Computed values

formula & case & method & remark & result \\
\hline
an isolated pair of neutral Xe and Hg atoms & lowest electronic state found, relative to the separate atoms & scalar-relativistic MP2 & not checked against measurements & pair interaction energy at an interatomic distance of 1.6 Å 33.55 eV; pair interaction energy at an interatomic distance of 1.8 Å 16.66 eV; pair interaction energy at an interatomic distance of 2 Å 8.629 eV; pair interaction energy at an interatomic distance of 2.2 Å 4.633 eV; pair interaction energy at an interatomic distance of 2.4 Å 2.538 eV; pair interaction energy at an interatomic distance of 2.6 Å 1.383 eV \\
isolated Tc⁰–Hf⁰ atom pair & lowest state found, E(AB) − E(A) − E(B) & scalar-relativistic ωB97M-V & not checked against measurements & pair interaction energy at an interatomic distance of 0.8 Å 599.8 eV; pair interaction energy at an interatomic distance of 0.9 Å 351.6 eV; pair interaction energy at an interatomic distance of 1 Å 207.6 eV \\
isolated C⁰–Sr⁰ atom pair & lowest state found, E(AB) − E(A) − E(B) & scalar-relativistic PBE0 & not checked against measurements & pair interaction energy at an interatomic distance of 0.9 Å 67.94 eV; pair interaction energy at an interatomic distance of 1 Å 40.67 eV; pair interaction energy at an interatomic distance of 1.1 Å 24.37 eV; pair interaction energy at an interatomic distance of 1.2 Å 14.68 eV; pair interaction energy at an interatomic distance of 1.3 Å 8.841 eV; pair interaction energy at an interatomic distance of 1.4 Å 5.217 eV \\
isolated Ne⁰–Br⁰ atom pair & lowest state found, E(AB) − E(A) − E(B) & scalar-relativistic r2SCAN & not checked against measurements & pair interaction energy at an interatomic distance of 1.6 Å 5.825 eV; pair interaction energy at an interatomic distance of 1.8 Å 2.763 eV; pair interaction energy at an interatomic distance of 2 Å 1.262 eV; pair interaction energy at an interatomic distance of 2.2 Å 0.551 eV; pair interaction energy at an interatomic distance of 2.4 Å 0.224 eV; pair interaction energy at an interatomic distance of 2.6 Å 0.079 eV \\
isolated P⁰–Kr⁰ atom pair & lowest state found, E(AB) − E(A) − E(B) & scalar-relativistic LDA & not checked against measurements & pair interaction energy at an interatomic distance of 0.5 Å 1097.4 eV; pair interaction energy at an interatomic distance of 0.6 Å 615.8 eV; pair interaction energy at an interatomic distance of 0.7 Å 371.2 eV; pair interaction energy at an interatomic distance of 0.8 Å 240.3 eV; pair interaction energy at an interatomic distance of 0.9 Å 162.4 eV; pair interaction energy at an interatomic distance of 1 Å 110.5 eV \\
an isolated pair of neutral P and Cl atoms & lowest electronic state found, relative to the separate atoms & scalar-relativistic r2SCAN & not checked against measurements & pair interaction energy at an interatomic distance of 0.45 Å 871.2 eV; pair interaction energy at an interatomic distance of 0.5 Å 645.8 eV; pair interaction energy at an interatomic distance of 0.6 Å 380.8 eV; pair interaction energy at an interatomic distance of 0.7 Å 242.8 eV; pair interaction energy at an interatomic distance of 0.8 Å 163.4 eV; pair interaction energy at an interatomic distance of 0.9 Å 110.6 eV \\
isolated Cu⁰–Ag⁰ atom pair & lowest state found, E(AB) − E(A) − E(B) & scalar-relativistic ωB97M-V & not checked against measurements & pair interaction energy at an interatomic distance of 0.3 Å 8565.7 eV; pair interaction energy at an interatomic distance of 0.35 Å 5752.3 eV; pair interaction energy at an interatomic distance of 0.4 Å 3994.8 eV; pair interaction energy at an interatomic distance of 0.45 Å 2878.5 eV; pair interaction energy at an interatomic distance of 0.5 Å 2083.7 eV; pair interaction energy at an interatomic distance of 0.6 Å 1087.2 eV \\
isolated Li⁰–W⁰ atom pair & lowest state found, E(AB) − E(A) − E(B) & scalar-relativistic ωB97M-V & not checked against measurements; lacks spin-orbit coupling, which matters here & pair interaction energy at an interatomic distance of 1.3 Å 8.087 eV; pair interaction energy at an interatomic distance of 1.4 Å 5.679 eV; pair interaction energy at an interatomic distance of 1.5 Å 4.183 eV; pair interaction energy at an interatomic distance of 1.6 Å 2.707 eV; pair interaction energy at an interatomic distance of 1.8 Å 0.563 eV; pair interaction energy at an interatomic distance of 2 Å -0.644 eV \\
isolated B⁰–Na⁰ atom pair & lowest state found, E(AB) − E(A) − E(B) & scalar-relativistic MP2 & not checked against measurements & pair interaction energy at an interatomic distance of 2 Å -0.100 eV; pair interaction energy at an interatomic distance of 2.2 Å -0.580 eV \\
an isolated pair of neutral Te and Au atoms & lowest electronic state found, relative to the separate atoms & scalar-relativistic LDA & not checked against measurements & pair interaction energy at an interatomic distance of 0.4 Å 8778.6 eV; pair interaction energy at an interatomic distance of 0.45 Å 6126.0 eV; pair interaction energy at an interatomic distance of 0.5 Å 4429.3 eV; pair interaction energy at an interatomic distance of 0.6 Å 2480.4 eV; pair interaction energy at an interatomic distance of 0.7 Å 1432.3 eV; pair interaction energy at an interatomic distance of 0.8 Å 853.5 eV \\
isolated Cr⁰–Te⁰ atom pair & lowest state found, E(AB) − E(A) − E(B) & scalar-relativistic PBE0 & not checked against measurements & pair interaction energy at an interatomic distance of 1.3 Å 48.08 eV; pair interaction energy at an interatomic distance of 1.4 Å 31.51 eV; pair interaction energy at an interatomic distance of 1.5 Å 20.71 eV; pair interaction energy at an interatomic distance of 1.6 Å 13.04 eV; pair interaction energy at an interatomic distance of 1.8 Å 4.052 eV; pair interaction energy at an interatomic distance of 2 Å -0.005 eV \\
isolated V⁰–Tl⁰ atom pair & lowest state found, E(AB) − E(A) − E(B) & scalar-relativistic PBE0 & not checked against measurements; lacks spin-orbit coupling, which matters here & pair interaction energy at an interatomic distance of 1 Å 180.5 eV; pair interaction energy at an interatomic distance of 1.1 Å 119.2 eV; pair interaction energy at an interatomic distance of 1.2 Å 80.09 eV; pair interaction energy at an interatomic distance of 1.3 Å 54.09 eV; pair interaction energy at an interatomic distance of 1.4 Å 36.49 eV; pair interaction energy at an interatomic distance of 1.5 Å 24.55 eV \\
isolated Be⁰–Os⁰ atom pair & lowest state found, E(AB) − E(A) − E(B) & scalar-relativistic LDA & not checked against measurements; lacks spin-orbit coupling, which matters here & pair interaction energy at an interatomic distance of 0.7 Å 155.0 eV; pair interaction energy at an interatomic distance of 0.8 Å 91.21 eV; pair interaction energy at an interatomic distance of 0.9 Å 54.06 eV; pair interaction energy at an interatomic distance of 1 Å 32.49 eV; pair interaction energy at an interatomic distance of 1.1 Å 19.49 eV; pair interaction energy at an interatomic distance of 1.2 Å 11.36 eV \\
an isolated pair of neutral Ag and Cd atoms & lowest electronic state found, relative to the separate atoms & scalar-relativistic LDA & not checked against measurements & pair interaction energy at an interatomic distance of 2.4 Å -0.738 eV; pair interaction energy at an interatomic distance of 2.6 Å -0.880 eV \\
isolated Os⁰–Pt⁰ atom pair & lowest state found, E(AB) − E(A) − E(B) & scalar-relativistic r2SCAN & not checked against measurements & pair interaction energy at an interatomic distance of 0.45 Å 7775.2 eV; pair interaction energy at an interatomic distance of 0.5 Å 5431.6 eV; pair interaction energy at an interatomic distance of 0.6 Å 2768.3 eV; pair interaction energy at an interatomic distance of 0.7 Å 1524.6 eV; pair interaction energy at an interatomic distance of 0.8 Å 874.9 eV; pair interaction energy at an interatomic distance of 0.9 Å 515.7 eV \\
an isolated pair of neutral Mg and Ge atoms & lowest electronic state found, relative to the separate atoms & scalar-relativistic CCSD(T) & not checked against measurements & pair interaction energy at an interatomic distance of 0.2 Å 7350.6 eV; pair interaction energy at an interatomic distance of 0.25 Å 4651.2 eV; pair interaction energy at an interatomic distance of 0.3 Å 3044.7 eV; pair interaction energy at an interatomic distance of 0.35 Å 2064.4 eV; pair interaction energy at an interatomic distance of 0.4 Å 1441.3 eV; pair interaction energy at an interatomic distance of 0.45 Å 1036.4 eV \\